Q: What does MACE-MPA-0 (machine-learned potential) give for the (010) surface of TiCu3O4 in Cm (7.3 Å film)?
A: The γ<sub>surf</sub> is 0.47 J/m2.

Q: What does OFR2 give for a neutral Cu interstitial in RhTaO4 in P2/c (48-atom cell, from the pure elements) (remark: doubtful: it includes the strain energy of another functional's geometry)?
A: The defect formation energy is 3.26 eV.